Simulation summary

Formula  Space group  System  Method  Remark  Result
CaRu2SiP  I4mm  in the unit cell of SrRu2SiP  HISS+SOC  -  density of states within about 0.2 eV of the Fermi level 0.383 states/eV per atom
IrPd3In4  P4/mmm  -  MACE-MPA-0 (machine-learned potential)  doubtful: it relaxed to a cell whose proportions differ from the given one's by over 8%  bulk modulus 121 GPa
TaPd2  Immm  -2.25% (100) biaxial strain  DFT (r2SCAN)  -  longest distance from Ta to its first shell of neighbours 2.976 Å; strain normal to the (100) plane 3.492 %
Ti2HfC  P63/mmc  in the unit cell of Ti2AlC  r²SCAN+SOC  -  density of states within about 0.2 eV of the Fermi level 0.559 states/eV per atom
In3Al2N3Sb2  R3m  -  DFT (LDA)  -  density of states within about 0.2 eV of the Fermi level 0.190 states/eV per atom
Cs3ClBr2  P-3m1  -  hybrid DFT (HSE06)  without LO-TO splitting  top optical phonon 119 cm⁻¹
HfMoNiSi2  I-4m2  in the unit cell of HfCoNiSi2  vdW-DF-C09  -  calculated band gap 0.00 eV
RhCo4  R-3m  -  PET-OMat-S (machine-learned potential)  -  bulk modulus 175 GPa
CuBi2VO6  C2/m  -  DFT (r2SCAN)  doubtful: a missing or small moment may come from starting with too little spin, or none  energy of formation -1.51 eV per atom
ZrVSe3Te  P3m1  -  mBEEF  -  density of states within about 0.2 eV of the Fermi level 0.309 states/eV per atom; spin polarisation near the Fermi level 72.33 %; largest spin moment on one atom 1.716 μB
Ni2GaAl  P4/mmm  -  RPA@r²SCAN  -  energy of formation -0.50 eV per atom
RbZn4P2Bi  R-3m  -  PET-MAD-S 1.6 (machine-learned potential)  -  volume 23.4 Å³ per atom
Cu2B2SSe3  C2  -  optPBE-vdW  -  volume 16.8 Å³ per atom
Sr2Zn2In2GaSn3  C2  -  DFT (r2SCAN)  without LO-TO splitting  top optical phonon 195 cm⁻¹
AlPO4 (aluminum orthophosphate)  Cmmm  in the unit cell of AlAsO4  hybrid DFT (HSE06)  -  calculated smallest direct gap 3.757 eV
CaMgSe2  R-3m  -  RPA@r²SCAN  -  energy of formation -1.89 eV per atom